Computed values

When Ti-site Ge in amorphous Ti47N33O20 (mean over sites) is calculated with PBEsol on r2SCAN geometries (remark: not checked against measurements; a learned potential made the glass; some hops don't start from their lowest state; sites were chosen for an easy hop of the host's atom), the impurity–vacancy binding energy with a neighboring V_Ti (positive values mean attraction) is 0.18 eV, the migration energy for exchange with a neighbouring Ti vacancy is 0.55 eV and the Q − Q_self for the vacancy hop, with Ti as the self-diffusing atom (barrier difference less binding) is -0.72 eV.
We ran r2SCAN on Ti-site Sn in amorphous Ti47N33O20 (mean over sites) (remark: not checked against measurements; a learned potential made the glass; only 2 sites gave a value; sites were chosen for an easy hop of the host's atom) and found that its impurity–vacancy binding energy with a neighboring V_Ti (positive values mean attraction) is 0.21 eV and its Q − Q_self for the vacancy hop, with Ti as the self-diffusing atom (barrier difference less binding) is -0.57 eV.
When Ta on Ti's site in amorphous TiB2 (mean over sites) is calculated with RPBE on r2SCAN geometries (remark: not checked against measurements; a learned potential made the glass; sites were chosen for an easy hop of the host's atom), the impurity–vacancy binding energy with a neighboring V_Ti (positive values mean attraction) is 0.06 eV, the migration energy for exchange with a neighbouring Ti vacancy is 2.21 eV and the Q − Q_self for the vacancy hop, with Ti as the self-diffusing atom (barrier difference less binding) is 0.49 eV.